Compound	Space group	System	Functional	Ionization potential [eV]	observed
IrSbP	P21/c	(100) surface, ending in Sb over Ir, from the bulk band edges	DFT (r2SCAN)	5.04	-
SnO	Cmce	(111) surface, ending in SnO over O, from the bulk band edges	hybrid DFT (HSE06)	5.33	SnO (P4/nmm): ionisation energy = 4.65 eV (film, p-type, measured in air, photoelectron spectroscopy in air)
Sr2WO5(101) slab	Pnma	2 O termination above Sr, from the bulk band edges	hybrid DFT (HSE06)	6.23	-
CaIn2HfO6(10-14) slab	R3	O termination above 2 O, from the bulk band edges	DFT (r2SCAN)	7.15	-
RbGd2CuSe4(011) slab	Cmcm	Se termination above Rb and Gd, from the bulk band edges	hybrid DFT (HSE06)	4.43	-
Ni3Sn(PO4)4	Pm	(10-1) surface, ending in half a plane of O over 2 O and O, from the bulk band edges	DFT (r2SCAN)	6.85	-
SrCu2(SeO3)2Cl2(101) slab	P2_1	Cl termination above CuCl, SeO and SrO, from the bulk band edges	DFT (r2SCAN)	7.24	-
Li2U3O7(PO4)2(103) slab	I4_1/amd	O termination above Li, UO3 (out of U2O5), O, P, O, UO2 (out of U2O5), O, OP and UO4, from the bulk band edges	hybrid DFT (HSE06)	6.93	-
Hg2GeO4	Fddd	(111) surface, ending in Hg over O, from the bulk band edges	DFT (r2SCAN)	6.45	-
Sr2Zr7O16	R-3	(11-23) surface, ending in 2 O over 3 O, from the bulk band edges	DFT (r2SCAN)	6.63	-
KNbS2(0001) slab	P6_3/mmc	half a layer of K termination above S, from the bulk band edges	DFT (r2SCAN)	1.95	-
K2HgCl4·H2O(001) slab	Pbam	2 H termination above 2 Cl, from the bulk band edges	hybrid DFT (HSE06)	7.44	-
ordered Sr0.5Ca0.5F2(01-15) slab	R-3m	F termination above Ca, from the bulk band edges	hybrid DFT (HSE06)	8.78	-
CuTe2I(100) slab	P2_1/c	I termination above Cu, from the bulk band edges	r2SCAN+rVV10	5.82	-
vacancy-ordered double perovskite Rb2PdCl6(111) slab	Fm-3m	RbCl3 termination above Pd, from the bulk band edges	r2SCAN+rVV10	6.97	-
Cs3InP2(001) slab	P-1	Cs termination above Cs and Cs, from the bulk band edges	r2SCAN+rVV10	1.88	-
ordered CdSn0.5Si0.5P2(110) slab	I-4	CdSiP2 termination above P, from the bulk band edges	hybrid DFT (HSE06)	5.87	-
Y3CuSnS7(11-20) slab	P6_3	half a layer of Cu2Sn2S2 termination above YS2, from the bulk band edges	DFT (r2SCAN)	5.98	-
ScTaO4(010) slab	Pnc2	O termination above O and ScTa, from the bulk band edges	hybrid DFT (HSE06)	9.76	-
hexagonal La2O3	P-3m1	(0001) surface, ending in O over La, from the bulk band edges	DFT (r2SCAN)	5.64	-
Ca4V2O9(10-10) slab	P-3c1	2 Ca termination above O, from the bulk band edges	hybrid DFT (HSE06)	4.40	-
Ba2InRuO6(100) slab	Fm-3m	O termination above 2 Ba, from the bulk band edges	hybrid DFT (HSE06)	4.30	-
Sn(SCN)F(001) slab	Pnma	S termination above SnC, from the bulk band edges	r2SCAN+rVV10	5.90	-
Ca3Si2P4(10-1) slab	P2_1/c	Si termination above SiP, from the bulk band edges	hybrid DFT (HSE06)	4.45	-